Crystal & Space group & Case & Theory & Remark & Result \\
\hline
Ba3SnTi2O9 & Cmm2 & - & r²SCAN & - & formation energy per atom -3.10 eV per atom \\
CdZnS2 & P3m1 & +1.5% [1-100] uniaxial strain & WC & - & electron effective mass 0.13 mₑ \\
CuPt-ordered GaAlAs2 & R3m & -0.75% [0001] uniaxial strain & SevenNet-l3i5 (machine-learned potential) & without LO-TO splitting & maximum zone-center phonon frequency (no LO-TO splitting) 335 cm^-1 \\
AgCuNiSn & F-43m & - & LDA (VWN) & - & computed energy band gap 0.00 eV \\